Simulation summary

r2SCAN+rVV10 predicts that Ca$_2$LaBiO$_6$ (calcium lanthanum bismuth oxide) [R-3, rhombohedral] has a formation energy from the elements of -2.6 eV per atom. HSE06 gives B4PAs2Sb [R3m] (remark: doubtful: it includes the strain energy of another functional's geometry) a formation energy from the elements of 0.0 eV per atom. LDA predicts that Pb$_6$Se$_5$Te [C2/m, monoclinic] (remark: doubtful: it includes the strain energy of another functional's geometry) has a formation energy from the elements of -0.5 eV per atom. SOGGA gives the Mg-La-In compound Mg$_2$La$_8$In [C2/m, monoclinic] (remark: doubtful: it includes the strain energy of another functional's geometry) a formation energy from the elements of -0.1 eV per atom.